{"compound": "clean (110) surface of tungsten", "system": "Ti atom (in Cl2Ti; bonded to 2 Cl, and to 4 W of the surface) of the adsorbed product of the step TiCl3* → TiCl2* + Cl* (earlier: TiCl4 dissociates at its bond to Cl), surface coverage 0.88 nm⁻²", "method": "r2SCAN on r2SCAN+rVV10 geometries", "remark": "the product may have lower forms", "Bader charge of Ti (ground state) [e]": 1.26, "Bader charge of Ti (with the core hole, counting its charge) [e]": 0.89, "adsorbate's gain of Bader electrons with the core hole (which overstates the charge transfer)": 1.31}
{"compound": "monoclinic HfO2(001) between TiN(111) electrodes", "system": "Ti atom (bonded to 1 H at 1.95 Å, 3 N at 2.03 to 2.10 Å and 1 O at 2.21 Å; bonded to the added H; in the electrode's outer plane) at interstitial H (0.9 Å outside the electrode's outer plane) in a stack", "method": "DFT-r2SCAN", "remark": "one small model of the interface", "Bader charge of Ti (ground state) [e]": 1.51}
{"compound": "clean (0001) surface of titanium", "system": "surface Ti atom (bonded to H and 9 Ti; 0.1 Å below the adsorbate-free surface's top heavy atom) beside reacted iPrOH (split into C3H7O (on Ti) and H (on Ti)), surface coverage 0.84 nm⁻²", "method": "r2SCAN on r2SCAN+rVV10 geometries", "remark": "other products may be lower", "Bader charge of Ti (ground state) [e]": 0.10, "Bader charge of Ti (with the core hole, counting its charge) [e]": -0.54}
{"compound": "TiN(001)/amorphous SiO2/TiN(001) with an excess of 1.7 O atoms nm⁻²", "system": "Ti atom (bonded to 1 O at 1.92 Å and 4 N at 1.99 to 2.33 Å; 2.3 Å from the defect's centre; 0.3 Å outside the electrode's outer plane) at an N vacancy (in the electrode's outer plane) in a stack", "method": "DFT-r2SCAN", "remark": "one small model of the interface", "Bader charge of Ti (ground state) [e]": 1.85}
{"compound": "Os (osmium)", "space_group": "P6_3/mmc", "system": "vacancy-mediated titanium diffusion, substituting for Os, as a complex with a vacant Os site", "method": "DFT-r2SCAN", "Bader charge of Ti (at the transition state) [e]": 1.51, "magnetic moment of Ti (at the transition state) [μB]": 0, "relaxation volume (at the transition state) [Å³]": 0.7, "shortest Ti-Os distance (at the transition state) [Å]": 2.66}
{"compound": "bare TiN (100) substrate", "system": "surface Ti atom (bonded to 5 N, and to N of the adsorbate; 0.1 Å below the adsorbate-free surface's top heavy atom) beside intact adsorbed MeNH2, surface coverage 0.86 nm⁻²", "method": "r2SCAN on r2SCAN+rVV10 geometries", "Bader charge of Ti (ground state) [e]": 1.87, "Bader charge of Ti (with the core hole, counting its charge) [e]": 1.49}
{"compound": "m-hafnium dioxide", "system": "defect pair of titanium on the hafnium site and magnesium on the hafnium site, charge 0, atom: Ti with 6 O at 1.92 to 2.30 Å, part of the defect", "method": "DFT-r2SCAN", "Bader charge of Ti (ground state) [e]": 2.29}
{"compound": "bare, unpassivated (001) surface of the C54 polymorph of TiSi2", "system": "surface Ti atom (bonded to 7 Si, and to O of the adsorbate; level with the adsorbate-free surface's top heavy atom; one of 2 alike) beside intact adsorbed Mo(CO)6, surface coverage 0.64 nm⁻²", "method": "r2SCAN on r2SCAN+rVV10 geometries", "remark": "the thin slab distorts; the surface is metastable, as it has a lower form; at best metastable, as a reacted form is lower", "Bader charge of Ti (ground state) [e]": 1.33, "Bader charge of Ti (with the core hole, counting its charge) [e]": 0.93, "range of the initial-state Ti 2p3/2 shifts over the like atoms (highest less lowest) [eV]": 0.08}
{"compound": "a-Ta2O5 with OH coverage of 4.7 nm⁻²", "system": "Ti atom (in C4H13N2OTi; bonded to O and 2 N, and to 2 O of the surface) of the adsorbed product of the step O-Ti(NMe2)3* + H2O → O-Ti(NMe2)2(OH)* + HNMe2 (earlier: Ti(NMe2)4 binds at O-H and loses NMe2 as HNMe2), surface coverage 0.79 nm⁻²", "method": "r2SCAN on r2SCAN+rVV10 geometries", "remark": "one small patch, and a learned potential made the glass; the surface is metastable, as it has a lower form; the product may have lower forms", "Bader charge of Ti (ground state) [e]": 2.15, "Bader charge of Ti (with the core hole, counting its charge) [e]": 1.92, "adsorbate's gain of Bader electrons with the core hole (which overstates the charge transfer)": 0.40}
{"compound": "fluorinated anatase TiO2(101), with 5.2 terminal F and 5.2 bridging F per nm²", "system": "surface Ti atom (bonded to 2 F and 4 O, and to O of the adsorbate; 1.5 Å below the adsorbate-free surface's top heavy atom) beside intact adsorbed EtOH, surface coverage 0.86 nm⁻²", "method": "r2SCAN on r2SCAN+rVV10 geometries", "remark": "less sure, as electrons probably drifted into a level that the hole pulls down", "Bader charge of Ti (with the core hole, counting its charge) [e]": 2.17}
{"compound": "orthorhombic Hf0.5Zr0.5O2 thin film between (111)-oriented TiN electrodes, with 5.6 additional oxygen atoms per square nanometer", "system": "Ti atom (bonded to 3 N at 2.00 to 2.18 Å, 3 O at 2.17 to 2.66 Å and 1 F at 2.41 Å; bonded to the added F; in the electrode's outer plane that the polarization points towards) at interstitial F (1.6 Å into the electrode from the electrode's outer plane that the polarization points towards) in a stack", "method": "DFT-r2SCAN", "remark": "one small model of the interface; the oxide has a head-to-head domain wall; includes a wider rearrangement of the stack; atoms move off their sites; the defect has rebonded away from its first site", "Bader charge of Ti (ground state) [e]": 1.73}
{"compound": "AuAl2 (purple gold)", "space_group": "Fm-3m", "system": "vacancy-mediated titanium diffusion, substituting for Al, as a complex with a vacant Al site", "method": "DFT-r2SCAN", "Bader charge of Ti (in the lowest state) [e]": 1.50, "magnetic moment of Ti (in the lowest state) [μB]": 0, "relaxation volume (in the lowest state) [Å³]": -1.1, "shortest Ti-Au distance (in the lowest state) [Å]": 2.59, "shortest Ti-Al distance (in the lowest state) [Å]": 2.99}
{"compound": "HfZrO4", "space_group": "Pc", "system": "Mg on Hf's site next to Ti on Hf's site, polar orthorhombic phase, Hf and Zr in alternate (001) planes, charge 0, atom: Ti with 6 O at 1.84 to 2.29 Å, part of the defect", "method": "DFT-r2SCAN", "Bader charge of Ti (ground state) [e]": 2.29}
{"compound": "interstitial Ti in amorphous HfAl2O5", "system": "for q = +2, averaged over cells with only the lowest-energy site of each counted", "method": "DFT-r2SCAN", "remark": "a learned potential made the glass", "Bader charge of Ti [e]": 1.67, "net spin moment [μB]": 1}
{"compound": "an extra Ti atom in porous organosilicate glass (SiCOH) with two methyl groups to three Si", "system": "charge 0, mean over cells' lowest sites", "method": "DFT-r2SCAN", "remark": "the glass is a bond-switching model", "Bader charge of Ti [e]": 1.70, "net spin moment [μB]": 1.3}
{"compound": "Os-Al compound OsAl", "space_group": "Pm-3m", "system": "vacancy-mediated titanium diffusion, Ti substituting for Os together with an Os vacancy as the initial state, whose lowest-energy solute-vacancy complex places Ti on an Al site", "method": "DFT-r2SCAN", "Bader charge of Ti (at the transition state) [e]": 1.40, "magnetic moment of Ti (at the transition state) [μB]": 0, "relaxation volume (at the transition state) [Å³]": 7.9, "shortest Ti-Os distance (at the transition state) [Å]": 2.42, "shortest Ti-Al distance (at the transition state) [Å]": 2.77}